Computed values

| Crystal | Space group | System | Method | Result | experiment |
|---|---|---|---|---|---|
| AlCu2Ni | F-43m | - | PBEsol | lattice constant a 5.701 Å; density 7.627 g/cm³; mean distance to the nearest neighbour 2.469 Å; shortest distance between two atoms 2.469 Å | - |
| S8Sn2TiZr | P3m1 | In at the Sn position (site 2 of 2), 1 in every 6 substituted | PBE+D3(BJ) | lattice constant a 3.592 Å; lattice constant c 22.69 Å; mean distance from the doped site to its 6 nearest neighbours 2.602 Å; change in volume per atom -0.754 % | - |
| AgCo | P-6m2 | - | PBEsol | lattice constant a 2.665 Å; lattice constant c 4.481 Å; density 10.05 g/cm³; mean distance to the nearest neighbour 2.665 Å; shortest distance between two atoms 2.665 Å | - |
| A15 IrTi3 | Pm-3n | Hf at the Ti position, 4.17% Hf-doped | PBEsol | lattice constant a 4.968 Å; mean distance from the doped site to its 14 nearest neighbours 2.921 Å; change in volume per atom 0.979 % | - |
| AlAs2In2Sb | P3m1 | Cd at the In position (next to 3 As and 1 Sb), 12.5% Cd-doped | r²SCAN | lattice constant a 4.286 Å; lattice constant c 10.73 Å; mean distance from the doped site to its 4 nearest neighbours 2.660 Å; change in volume per atom -0.744 % | - |
| WGeSi | C2/m | As substituting for Ge, 1 in 12 | r²SCAN | lattice constant a 8.632 Å; lattice constant b 3.266 Å; lattice constant c 6.560 Å; mean distance from the doped site to its 10 nearest neighbours 2.700 Å; change in volume per atom 0.170 % | - |
| CdI2-type I2Mg | - | - | r²SCAN+D3(BJ) | lattice constant a 4.149 Å; lattice constant c 6.899 Å; density 4.490 g/cm³; mean distance to the nearest neighbour 2.917 Å; mean spacing of the layers 6.899 Å | a = 4.15 Å (CdI2 type), density = 4.43 g/cm³ (hexagonal) |
| Ta2NbC3 | P-3m1 | - | PBEsol | lattice constant a 3.142 Å; lattice constant c 7.705 Å | - |
| cubic BaO3Zr | - | K at the Ba position, 1 in every 7 substituted | PBEsol | lattice constant a 4.178 Å; mean distance from the doped site to its 12 nearest neighbours 3.010 Å; change in volume per atom -0.124 % | - |
| N4Si2Sn | P2_1/m | B at the Si position (site 2 of 2), 1 in every 8 substituted | r²SCAN | lattice constant a 7.897 Å; lattice constant b 3.030 Å; lattice constant c 8.044 Å; mean distance from the doped site to its 4 nearest neighbours 1.629 Å; change in volume per atom -2.143 % | - |
| AsGaInN | P3m1 | - | PBE | lattice constant a 3.703 Å; lattice constant c 6.638 Å; density 5.761 g/cm³; mean distance to the nearest neighbour 2.279 Å; shortest distance between two atoms 2.188 Å | - |
| YScInN3 | Imm2 | Ti substituting for In, 1 in 9 | r²SCAN | lattice constant a 3.306 Å; lattice constant b 4.713 Å; lattice constant c 9.856 Å; mean distance from the doped site to its 6 nearest neighbours 2.233 Å; change in volume per atom -0.921 % | - |
| Bi2Te3 | R-3m | - | PBE+D3(BJ) | lattice constant a 4.387 Å; lattice constant c 30.27 Å; density 7.904 g/cm³; mean distance to the nearest neighbour 3.103 Å; mean spacing of the layers 10.09 Å | a = 4.385, c = 30.483 Å (tellurobismuthite), density = 7.642 g/cm³ (tellurobismuthite) |
| C3Si2Zr5 | C2/m | As at the Si position, 1 in every 6 substituted | LDA | lattice constant a 5.694 Å; lattice constant b 3.289 Å; lattice constant c 16.09 Å; mean distance from the doped site to its 6 nearest neighbours 2.800 Å; change in volume per atom 0.056 % | - |
| Pd2Si | Pnma | Au at the Pd position (4-fold site), 1 in every 16 substituted | r²SCAN | lattice constant a 6.438 Å; lattice constant b 3.641 Å; lattice constant c 7.351 Å; mean distance from the doped site to its 4 nearest neighbours 2.500 Å; change in volume per atom 1.075 % | - |
| GaN | Cmc2_1 | Zn at the Ga position, -1.2% (11-20) epitaxial strain, dopant fraction 1/16 | PBEsol | lattice constant a 3.215 Å; lattice constant b 5.444 Å; lattice constant c 5.121 Å; mean distance from the doped site to its 4 nearest neighbours 1.994 Å; change in volume per atom 0.220 % | - |